DFT results

Ca2Ir2GaSn3 (Cm, no. 8)
functional: r2SCAN meta-GGA
resistivity times mean free path along worst axis: 22.8 ×10⁻¹⁶ Ω m²